A neutral sulfur vacancy (V$_\text{S}$) (site 4 of 4) in CdS (#160) (simulation box of 32 atoms) was studied in r2SCAN+SOC, where its theoretical maximum gap around the Fermi energy equals 1.688 eV and its theoretical E$_{LUMO}$ − E$_{HOMO}$ equals 1.688 eV. Experimentally, undoped CdS (greenockite, P63mc) has a band gap of 2.4 eV.